Computed values

At the HSE06-D3(BJ)//r2SCAN+rVV10 with a CCSD(T) cluster correction level, the etch step (*Si)SiH2Cl + HF(g) + H2O(g) → *SiH + H2O(g) + SiH2ClF(g) (HF breaking the last Si-Si back bond, with H2O as the proton's relay) on hydrogen-terminated silicon (111) with one Si-H bond per top-layer atom (1.15 nm² cell) (remark: r2SCAN+rVV10 missed its lab check on barriers) shows an activation barrier relative to the adsorbed reactants of 1.19 eV, a TS energy relative to isolated reactants of 0.59 eV, a reverse barrier from the adsorbed products of 2.06 eV and an effective activation energy Ea,eff (largest rise from any state to any subsequent state, desorption included) of 1.29 eV.